Calculated properties

Task: estimate the revTPSS result for SnGeC2 [Amm2] (remark: doubtful: it includes the strain energy of another functional's geometry).
Answer: energy of mixing from GeC and SnC in the Cmmm structure 40.85 meV/atom